With PBEsol, we obtain for a neutral Al-on-Fe antisite (Al_Fe) in MnFeAl2 [Cmcm, orthorhombic] (32 atoms per supercell) a density of states within about 0.4 eV of the Fermi energy of 0.948 states/eV per atom, a spin polarisation near the Fermi level of -66.49 %, a total spin moment per cell of 18.72 Bohr magnetons and a largest atomic spin magnetic moment of 2.163 Bohr magnetons.
Calculations on barium hexafluororhodate(IV) [R-3m, rhombohedral] with WC yield a density of states within about 0.4 eV of the Fermi energy of 0.614 states/eV per atom, a spin polarisation near the Fermi level of -62.81 % and a largest atomic spin magnetic moment of 0.625 Bohr magnetons.
With OFR2, we obtain for Ti6Ir5 [Cmmm, orthorhombic] a density of states within about 0.4 eV of the Fermi energy of 0.878 states/eV per atom.
With r2SCAN+SOC, we obtain for a neutral Se-on-C antisite (Se_C) in Hf2CSe MAX phase (32 atoms per supercell) a density of states within about 0.4 eV of the Fermi energy of 0.275 states/eV per atom.
With LDA, we obtain for TiMo2VS8 [P3m1, trigonal] a density of states within about 0.4 eV of the Fermi energy of 0.316 states/eV per atom and a largest atomic spin magnetic moment of 0.000 Bohr magnetons.
With r2SCAN, we obtain for a Si-for-As substitution (Si_As) (4-fold site) in LaCoNiAs2 [Cmme, orthorhombic] (1/12 substitution) a density of states within about 0.4 eV of the Fermi energy of 0.600 states/eV per atom.
Calculations on W substituting for Ti (11-fold site) in Ti2Sn [P63/mmc] (1 in 24) with MS2 yield a density of states within about 0.4 eV of the Fermi energy of 0.918 states/eV per atom.
With HISS, we obtain for a neutral Pt vacancy (next to 10 Ag and 2 Pt) in Pt2Ag3 [P2/m] (40-atom cell) a density of states within about 0.4 eV of the Fermi energy of 0.319 states/eV per atom.